Computed values

[optB88-vdW] strontium bismuth aluminum oxide (SrBi2Al2O7) [R32], substitutional lead impurity at the bismuth site, 1 of 8 replaced (remark: doubtful: it includes the strain energy of another functional's geometry): ΔE_sub = 1.3 eV
[hybrid DFT (HSE06)] Nb3Mo3CN5 [P3m1], substitutional phosphorus impurity at the carbon site, 1 of 4 replaced: ΔE_sub = 2.4 eV
[hybrid DFT (HSE06)] cubic AlSb, substitutional boron impurity at the aluminum site, 1 of 27 replaced: ΔE_sub = 2.3 eV
[PBEsol+D3(BJ)] Al3PAsSb [P3m1], substitutional silicon impurity at the antimony site, ε_biaxial = +2.4%, strain plane (0001) in the ordered-cell basis, doping level 1/4 (remark: doubtful: it includes the strain energy of another functional's geometry): ΔE_sub = 1.1 eV
[DFT-LDA] ordered Mg0.25Cd0.25Zn0.5Te [Amm2], substitutional gallium impurity at the zinc site, 1 of 8 replaced (remark: doubtful: it includes the strain energy of another functional's geometry): ΔE_sub = 1.0 eV
[SCAN] PtAl5 [I4/mcm], Au substituting for Pt, 1 in 4 (remark: doubtful: it includes the strain energy of another functional's geometry): ΔE_sub = 2.0 eV
[r2SCAN+rVV10] Bi4Sb2Se4Te5 [P1], substitutional silicon impurity at the antimony site (next to 4 Se and 2 Te), 1 of 4 replaced: ΔE_sub = 0.7 eV
[vdW-DF-C09] orthorhombic BaTiO3, substitutional selenium impurity at the titanium site, 1 of 6 replaced (remark: doubtful: it includes the strain energy of another functional's geometry): ΔE_sub = 8.8 eV